Simulation summary

At the HISS level, the (11-20) surface of Ba2YS3 (P-3m1) (12.5 Å film) shows an E_vac − E_F of 1.7 eV.
According to HSE06, Sc₃Si(0 1 0) surface (Pnma, #62) (12.6 Å film) has an E_vac − E_F of 3.2 eV.